Calculated properties

## As_Si substitutional defect at the (131) twin boundary in C54-type TiSi₂, on the Si site 3.6 Å from the boundary plane, 1 solute atom per 0.73 nm², a < b < c setting
r²SCAN results
remark: not checked against measurements
segregation energy E_seg (zero: solute substituting in bulk TiSi₂, negative: bound): 0.10 eV